DFT results

1. interstitial O near the interface of amorphous Al2O3 on amorphous InGaZnO4, 1.5 Å into the amorphous InGaZnO4 from interface 1, bonded to 1 O at charge +2, bonded to 1 Al + 1 Ga at charge -2: HSE06 (remark: one site in one model; includes a wider rearrangement of the stack; not converged with the cell's size; its depth differs with its charge; this method missed its lab check) effective correlation energy U (charge 0) 0.47 eV